Calculated properties

Crystal & Space group & Case & Method & Remark & Result \\
\hline
rhombohedral Mg1 O3 Ru1 & R3̄ & - & GGA-PBE & - & electronic density of states near the Fermi level (within about 0.2 eV) 0.369 states/eV per atom; spin polarization near the Fermi level -94.24 %; maximum spin magnetic moment on a single atom 1.514 μ_B \\
cubic Ga7 Mo1 & Fm3̄m & - & WC & - & electronic density of states near the Fermi level (within about 0.2 eV) 0.710 states/eV per atom \\
orthorhombic Al6 Ta1 Ti1 & Cmmm & +3% isotropic strain within the (010) plane & LAK & - & electronic density of states near the Fermi level (within about 0.2 eV) 0.314 states/eV per atom \\
rhombohedral Bi1 Fe3 Ga1 & R3̄m & -1.6% isotropic strain within the (0001) plane & GGA-PBEsol & - & electronic density of states near the Fermi level (within about 0.2 eV) 0.550 states/eV per atom; spin polarization near the Fermi level 12.72 %; maximum spin magnetic moment on a single atom 2.102 μ_B \\
orthorhombic Ir1 Pt2 & Immm & - & r2SCAN meta-GGA & - & electronic density of states near the Fermi level (within about 0.2 eV) 1.641 states/eV per atom; Fermi velocity averaged over the Fermi surface 3.695 10⁵ m/s \\
fluorite-type PtSn₂ & - & - & r2SCAN meta-GGA & - & electronic density of states near the Fermi level (within about 0.2 eV) 0.317 states/eV per atom; Fermi velocity averaged over the Fermi surface 9.382 10⁵ m/s \\
tetragonal Al3 Ta1 & I4/mmm & lattice fixed to that of HfAl₃ & vdW-DF-cx & - & electronic density of states near the Fermi level (within about 0.2 eV) 0.196 states/eV per atom; Fermi velocity averaged over the Fermi surface 3.414 10⁵ m/s \\
tetragonal Cd1 Fe1 O4 Sr2 & I4/mmm & -1.6% isotropic strain within the (100) plane & GGA-PBEsol & - & electronic density of states near the Fermi level (within about 0.2 eV) 0.490 states/eV per atom; spin polarization near the Fermi level -64.28 %; maximum spin magnetic moment on a single atom 2.493 μ_B; E(ε) − E(0) 5.011 meV per atom; direction-averaged in-plane stress σip (positive for tension) -3.291 GPa \\
orthorhombic Al1 Au1 Co1 Ru1 & Pmmm & pressurized to 9 GPa & DFT-LDA & - & electronic density of states near the Fermi level (within about 0.2 eV) 1.211 states/eV per atom; Fermi velocity averaged over the Fermi surface 2.134 10⁵ m/s; spin polarization near the Fermi level -46.75 %; maximum spin magnetic moment on a single atom 1.356 μ_B \\
NaAuCl2 & Amm2 & - & PBE+D4 & - & electronic density of states near the Fermi level (within about 0.2 eV) 0.085 states/eV per atom \\
Se4 Ta1 W1 & - & two-dimensional crystal & r2SCAN meta-GGA & - & electronic density of states near the Fermi level (within about 0.2 eV) 0.519 states/eV per atom \\
RuCoSi4 & P4/mmm & at 4 GPa & PW91 & - & electronic density of states near the Fermi level (within about 0.2 eV) 0.420 states/eV per atom \\
rhombohedral C1 Hf1 N4 Zr4 & R3m & - & optB86b-vdW & - & electronic density of states near the Fermi level (within about 0.2 eV) 0.317 states/eV per atom \\
PbTiS3 & Pm-3m & at 3 GPa & revPBE & - & electronic density of states near the Fermi level (within about 0.2 eV) 0.321 states/eV per atom \\
tetragonal O6 Ru1 Sr2 Ti1 & P4/mmm & - & r²SCAN+rVV10 & - & electronic density of states near the Fermi level (within about 0.2 eV) 0.130 states/eV per atom \\
CdBe2Ge2 & P4/nmm & - & SCAN & - & electronic density of states near the Fermi level (within about 0.2 eV) 0.193 states/eV per atom \\
tetragonal Ba2 Mn1 Ni1 O6 & P4/mmm & - & revPBE & - & electronic density of states near the Fermi level (within about 0.2 eV) 0.962 states/eV per atom; spin polarization near the Fermi level -0.44 %; maximum spin magnetic moment on a single atom 2.383 μ_B \\
orthorhombic O5 Sn1 Zn4 & Imm2 & - & GGA-PBEsol & - & electronic density of states near the Fermi level (within about 0.2 eV) 0.033 states/eV per atom \\
tetragonal Mg2 O2 P1 Sc1 & I4/mmm & pressurized to 8 GPa & GGA-PBE & - & electronic density of states near the Fermi level (within about 0.2 eV) 0.018 states/eV per atom \\
NiAs-type CoS & P6₃/mmc & lattice fixed to that of CrS & revTPSS & - & electronic density of states near the Fermi level (within about 0.2 eV) 0.736 states/eV per atom; Fermi velocity averaged over the Fermi surface 2.848 10⁵ m/s \\
trigonal Al4 Cu2 Ni3 Pt1 & P3m1 & -0.5% isotropic strain within the (101̄0) plane & SCAN & - & electronic density of states near the Fermi level (within about 0.2 eV) 0.494 states/eV per atom \\
tetragonal Al4 Ba1 & I4/mmm & - & GGA-PBEsol & - & electronic density of states near the Fermi level (within about 0.2 eV) 0.268 states/eV per atom \\
tetragonal Cu1 K1 Mn1 N2 & P4̄m2 & - & GGA-PBEsol & - & electronic density of states near the Fermi level (within about 0.2 eV) 0.491 states/eV per atom; spin polarization near the Fermi level 45.95 %; maximum spin magnetic moment on a single atom 2.739 μ_B \\
monoclinic Re1 W7 & C2/m & - & optB88-vdW & - & electronic density of states near the Fermi level (within about 0.2 eV) 0.616 states/eV per atom \\
B19 TiPt & Pmma & - & GGA-PBE & - & electronic density of states near the Fermi level (within about 0.2 eV) 1.026 states/eV per atom; Fermi velocity averaged over the Fermi surface 3.295 10⁵ m/s; Drude plasma energy ħω_p averaged over directions 4.855 eV; (ρλ)_avg over directions 8.514 10⁻¹⁶ Ω m² \\
Ca2PdO2Cl2 & I4/mmm & on the lattice of Ca2CuO2Cl2 & MS2 & doubtful & electronic density of states near the Fermi level (within about 0.2 eV) 0.080 states/eV per atom \\
CuPt-ordered In₂AsSb & - & - & DFT-LDA & doubtful & electronic density of states near the Fermi level (within about 0.2 eV) 0.030 states/eV per atom \\
Co6Pd & C2/m & -1% biaxial strain in the (100) plane & GGA-PBEsol & - & electronic density of states near the Fermi level (within about 0.2 eV) 1.060 states/eV per atom; spin polarization near the Fermi level -71.91 %; maximum spin magnetic moment on a single atom 1.690 μ_B; E(ε) − E(0) 2.164 meV per atom; direction-averaged in-plane stress σip (positive for tension) -3.111 GPa \\
Nb1 Pd1 S6 Ta1 & - & two-dimensional crystal, under an in-plane biaxial strain of +2% & GGA-PBEsol & - & electronic density of states near the Fermi level (within about 0.2 eV) 0.156 states/eV per atom; E(ε) − E(0) 8.138 meV per atom; average in-plane stress σ2D (+ tensile, − compressive) 2.096 N/m \\
monoclinic Si3 Ta1 W2 & Cm & - & WC & - & electronic density of states near the Fermi level (within about 0.2 eV) 0.474 states/eV per atom \\
NiAs-type NiBi & P6₃/mmc & -2% strain applied along the [0001] axis & DFT-LDA & - & electronic density of states near the Fermi level (within about 0.2 eV) 0.621 states/eV per atom; Fermi velocity averaged over the Fermi surface 6.361 10⁵ m/s; E(ε) − E(0) 2.493 meV per atom; stress along the uniaxial loading direction (positive for tension) -2.387 GPa \\
cubic Ag1 Al1 Li2 & F4̄3m & lattice fixed to that of Li₂AgIn & rev-vdW-DF2 & - & electronic density of states near the Fermi level (within about 0.2 eV) 0.353 states/eV per atom; Fermi velocity averaged over the Fermi surface 9.579 10⁵ m/s; polycrystalline shear modulus in the Voigt-Reuss-Hill approximation 19.80 GPa; aggregate Young's modulus Y (VRH) 47.69 GPa; C11 38.29 GPa; C12 21.19 GPa \\